{"formula": "CuRuO4", "sg": "Cmmm", "xc": "HSE", "net spin moment [Bohr magnetons per atom]": 0.00}
{"formula": "CuZn₃InS₅", "sg": "C222₁, #20", "xc": "r²SCAN+rVV10", "net spin moment [Bohr magnetons per atom]": 0.00}
{"formula": "β-Ga2O3", "sg": "C2/m", "xc": "HSE", "net spin moment [Bohr magnetons per atom]": 0.00}
{"formula": "NbVO₅", "sg": "Cc, #9", "xc": "r²SCAN", "net spin moment [Bohr magnetons per atom]": 0.00}
{"formula": "NaAuTe", "sg": "P6₃/mmc, #194", "xc": "r²SCAN+rVV10", "net spin moment [Bohr magnetons per atom]": 0.00}
{"formula": "Sr₂NbO₄", "sg": "I4/mmm, #139", "xc": "r²SCAN+rVV10", "net spin moment [Bohr magnetons per atom]": 0.00}
{"formula": "MnO2", "sg": "Fd-3m", "xc": "r²SCAN+U", "net spin moment [Bohr magnetons per atom]": 1.00}
{"formula": "Tb₂Ni₃Si₅", "sg": "Ibam, #72", "xc": "r²SCAN", "remark": "4f moments left out", "net spin moment [Bohr magnetons per atom]": 0.00}
{"formula": "Ca3SnSe4", "sg": "P4/mmm", "xc": "r²SCAN", "net spin moment [Bohr magnetons per atom]": 0.00}
{"formula": "PdAsTe", "sg": "P2₁3, #198", "xc": "rev-vdW-DF2", "net spin moment [Bohr magnetons per atom]": 0.00}
{"formula": "Zr₂Se₃S", "sg": "Pm, #6", "xc": "r²SCAN+rVV10", "net spin moment [Bohr magnetons per atom]": 0.00}
{"formula": "C-type La₂O₃", "xc": "HSE", "net spin moment [Bohr magnetons per atom]": 0.00}
{"formula": "Sc6Se5S", "sg": "C2/m", "xc": "r²SCAN", "net spin moment [Bohr magnetons per atom]": 0.00}
{"formula": "white P", "sg": "P1̄, #2", "xc": "r²SCAN+rVV10", "net spin moment [Bohr magnetons per atom]": 0.00}
{"formula": "Rh₂WO₆", "sg": "P4₂/mnm, #136", "xc": "HSE", "net spin moment [Bohr magnetons per atom]": 0.00}
{"formula": "LaZn4", "sg": "Cmcm", "xc": "r²SCAN", "net spin moment [Bohr magnetons per atom]": 0.00}
{"formula": "Ba₂PtAu", "sg": "Amm2, #38", "xc": "r²SCAN", "net spin moment [Bohr magnetons per atom]": 0.00}
{"formula": "In₃AlSb₄", "sg": "P4̄3m, #215", "xc": "HSEsol", "net spin moment [Bohr magnetons per atom]": 0.00}
{"formula": "MgGaCrO₄", "sg": "P4₁22, #91", "xc": "r²SCAN+U", "net spin moment [Bohr magnetons per atom]": 0.00}
{"formula": "CaInON", "sg": "Pca2₁, #29", "xc": "HSE", "net spin moment [Bohr magnetons per atom]": 0.00}
{"formula": "1T-SnSeS", "xc": "r²SCAN+rVV10", "net spin moment [Bohr magnetons per atom]": 0.00}
{"formula": "Cu₂SnSe₂S", "sg": "Cmc2₁, #36", "xc": "HSE", "net spin moment [Bohr magnetons per atom]": 0.00}
{"formula": "InAl₂N₃", "sg": "Cmc2₁, #36", "xc": "r²SCAN", "net spin moment [Bohr magnetons per atom]": 0.00}
{"formula": "Ca2AlNbO6", "sg": "P21/c", "xc": "HSE", "net spin moment [Bohr magnetons per atom]": 0.00}